{"formula": "W", "sg": "Im3̄m, cubic", "case": "free-standing [110] NW (diameter 0.8 nm), 14 atoms/cell, 300 K, I ∥ wire axis", "xc": "PBEsol on rescaled r2SCAN geometries", "remark": "not checked against measurements; functionals differ widely on its moments; the k-mesh may miscount a channel", "ballistic conductance G_b with E_F shifted by -0.2 eV [G₀]": 8.39, "ballistic conductance G_b with E_F shifted by -0.1 eV [G₀]": 7.41, "ballistic conductance G_b with E_F shifted by +0.1 eV [G₀]": 5.23, "ballistic conductance G_b with E_F shifted by +0.2 eV [G₀]": 6.43}